Calculated properties

LDA run on rutile TiO2 with 2 Ti replaced by Y and 1 oxygen vacancy in a supercell of 8 formula units, lowest-energy arrangement considered, (110) film with in-plane lattice parameters fixed to those of MoO2, SG C2 (remark: not checked against measurements; the rutile cell is partly reconstructed; functionals give different space groups; for one orientation of the dopants; the film keeps a shear from its dopants' order) finished: strain imposed on the film's plane through the basal lattice constant (positive if tensile) = 2.52 %, strain imposed on the film's plane through lattice constant c (positive if tensile) = -11.03 %